{"formula": "Ca/Nb co-doped zinc-blende GaN (33.3% Ca and 16.7% Nb, as fractions of cation sites)", "case": "zero stress, one Ga24Ca16Nb8N48 special quasirandom structure (SQS)", "xc": "r2SCAN+rVV10", "ECN of N": 3.1, "average length of bonds to N [angstrom]": 1.994}
{"formula": "(Si, C)-codoped Al0.67Sc0.33N in the layered hexagonal structure (buckling fixed at zero, 2.08% cation and 2.08% anion substitution, respectively)", "case": "zero stress, one Al31Sc16SiCN47 special quasirandom structure (SQS)", "xc": "r2SCAN+rVV10", "ECN of N": 4.5, "average length of bonds to N [angstrom]": 2.008, "ECN of C": 4.1, "average length of bonds to C [angstrom]": 2.002}